Calculated properties

[r2SCAN] orthorhombic B4NiTm [Pbam]: bulk modulus B = 212 GPa
[r2SCAN] hexagonal Al12Ba2Pt7 [P-6]: bulk modulus B = 115 GPa
[r2SCAN] tetragonal GeRu2Sc3 [P4/mmm]: bulk modulus B = 132 GPa
[r2SCAN] tetragonal Cu3Ga4NiY2 [P-4m2]: bulk modulus B = 108 GPa
[r2SCAN] SrLa2MgRh [P4/mmm]: bulk modulus B = 40 GPa
[r2SCAN] tetragonal Ge3LaRu [I4mm]: bulk modulus B = 105 GPa
[r2SCAN] orthorhombic Mg5Sn2 [Ibam]: bulk modulus B = 46 GPa
[r2SCAN] hexagonal CV2Zn [P63/mmc]: bulk modulus B = 176 GPa
[r2SCAN] monoclinic Co2Ge4Sc3 [C2/m]: bulk modulus B = 110 GPa
[r2SCAN] cubic Ba3Rh4Zn4 [I-43m]: bulk modulus B = 72 GPa
[r2SCAN] cubic Cr4IrW [F-43m]: bulk modulus B = 279 GPa
[r²SCAN+rVV10] orthorhombic Na2S·5H2O [Cmcm]: bulk modulus B = 32 GPa